First-principles data

Calculations on gaseous InCl2(iPr-amd) (name: dichloro(N,N'-diisopropylacetamidinato)indium) with ωB97X-D3(BJ) yield a Hirshfeld charge on the In atom of 0.57 e, a Hirshfeld charge on each Cl atom of -0.29 e and a Hirshfeld charge on the N,N'-diisopropylacetamidinato ligand of 0.02 e.